Simulation summary

crystal	symmetry	theory	density of electronic states g(E) within roughly 0.2 eV on either side of the Fermi level [states/eV per atom]	Fermi-surface average of vF [10⁵ m/s]
La₂CF	R-3m, #166	PBE+D3(BJ)	0.334	6.066